First-principles data

We ran B2GP-PLYP-D3(BJ)//ωB97X-D3(BJ) on the gas-phase dissociative ionization e⁻ + SnEt2Cl2 → SnEtCl2 + C2H5⁺ + 2 e⁻ (remark: not checked against measurements) and found that its 0 K thermochemical threshold energy is 10.75 eV.
We ran HSE06 on interstitial O next to interstitial O in monoclinic ZrO2 in P21/c (charge +1, spin 1/2, about C1 symmetry, nucleus: O with 1 O at 1.36 Å and 3 Zr at 2.22 to 2.83 Å, part of the defect and with the most spin) and found that its ¹⁷O principal hyperfine coupling constant (smallest in magnitude) is 57.5 MHz, its ¹⁷O A-tensor eigenvalue of intermediate magnitude is 59.3 MHz, its ¹⁷O A-tensor eigenvalue of largest magnitude is -259 MHz and its core-polarization contribution to the ¹⁷O isotropic hyperfine coupling constant is 91.4 MHz.
When the reaction Si-N + HF → Si-F + H-N of one molecule with one Si-N bond in amorphous SiOCN with 11% H (modelled as Si40O40N18C10H14) (at one 1.77 Å bond picked as typical, with the attacked Si bonded to 1 O, 2 N and 1 C, and the leaving N to 3 Si at angles of 107° and 122° to the bond) is calculated with PBE0-D3(BJ) on r2SCAN+rVV10 geometries (remark: the same calculation in r2SCAN+rVV10 missed its lab check on reaction energies; the glass is a bond-switching model; the molecule splits at another bond first; the attacked bond doesn't fully break), the ΔE_rxn (vs. free molecule + empty glass, negative = favourable) is 0.34 eV.
We ran HSE06 on r2SCAN geometries on an O atom (bonded to 3 In and 1 Ga at 1.93 to 2.29 Å) in amorphous InGaZnO_x (In/Ga/Zn molar ratio 2/2/1) (pristine structure from quench run 1) (remark: such values missed their lab check; a learned potential made the glass) and found that its ¹⁷O quadrupolar coupling constant C_Q is 3.10 MHz.
When the second transition state in the aqueous cleavage of the Si-N bond of Si(NH2)(OH)2-N(SiH3)2 (a cluster model of silicon nitride) by H3PO4 (3 further explicit waters, etchant at 1 mol/L, associative path; at this point: H transfer) is calculated with ωB97M-V/SMD//B3LYP-D4, the bond order (Wiberg) of the Si–N linkage to the departing fragment is 0.53, the central Si atomic charge (IAO) is 1.82 e and the IAO partial charge of the leaving nitrogen atom is -1.24 e.
When a C atom (in C8H10O2Ru; bonded to O and Ru, and to 3 Mo of the surface; one of 2 alike) of the adsorbed product of the step Ru(dmbd)(CO)3 → Ru(dmbd)(CO)2* + CO* (dmbd = 2,3-dimethylbutadiene) on bare Mo(110) slab (coverage 0.89 × 10¹⁴ cm⁻²) is calculated with r2SCAN ΔSCF on r2SCAN+rVV10 geometries (remark: its lab check passed, but had no case like this; the product may have lower forms), the BE(C 1s) relative to the Fermi edge with single-line experimental calibration is 284.53 eV.
We ran ωB97M-V//PBE0-D3(BJ) on the gas-phase reaction TeH(vinyl) → TeH + vinyl (remark: not checked against measurements; spin-orbit coupling is treated only roughly) and found that its enthalpy of bond dissociation at 298 K is 250.1 kJ/mol, its Gibbs free energy change of the reaction at 298 K and 1 bar is 208 kJ/mol, its Gibbs free energy change of the reaction at 500 K and 1 bar is 179 kJ/mol and its Gibbs free energy change of the reaction at 700 K and 1 bar is 151 kJ/mol.
We ran r2SCAN-D4//ωB97X-D3(BJ) on the gas-phase dissociative ionization e⁻ + SnMe2(OMe) → SnMe(OMe) + CH3⁺ + 2 e⁻ (remark: not checked against measurements) and found that its 0 K thermochemical threshold energy is 11.34 eV.